Calculated properties

rev-vdW-DF2 gives H2K3 [P-3m1] a formation energy of -0.17 eV per atom. r2SCAN meta-GGA predicts that Tm3ScTe6 [Fdd2] has a formation energy of -1.59 eV per atom.